Calculated properties

formula, space group, method, formation energy [eV/atom]
MnAg2KCl6, #1, r2SCAN+U+rVV10, -1.20
La3Si4, #71, r²SCAN, -0.78
Sc2PS, #166, r²SCAN, -1.97
CoP4O12, #4, r2SCAN+U, -2.02